First-principles data

Within AM05, L12 TiPd$_3$ (Pm-3m, #221) (-1.5% (111) biaxial strain) is found to have a mean Fermi velocity of 2.070 10⁵ m/s. SrSc$_2$HfO$_6$ (R-3, #148) was studied in MACE-MPA-0 (machine-learned potential), where its volume equals 15.3 Å³ per atom. Within PBEsol, SnHgS$_2$ (C2, #5) is found to have a lowest optical phonon at the zone centre (negative if imaginary) of 33.81 cm⁻¹. Ba$_2$SH$_2$ (P-3m1, #164) was studied in PBEsol, where its bulk modulus equals 37 GPa. Within HISS, ScGeIO$_6$ (P312, #149) (fixed ScPbIO$_6$ cell) is found to have a calculated band gap of 4.22 eV. ScZn$_2$SbS$_3$O$_3$ (P1, #1) was studied in AM05, where its hole mass (harmonic mean over directions) equals 1.321 m_e. ZrTiPt2Si2 (P-4m2) was studied in r²SCAN, where its lowest optical phonon at the zone centre (negative if imaginary) equals 105.3 cm⁻¹. MnZn$_3$Te$_4$ (P-42m, #111) was studied in WC (remark: doubtful: it includes the strain energy of another functional's geometry), where its energy of formation equals -0.26 eV per atom.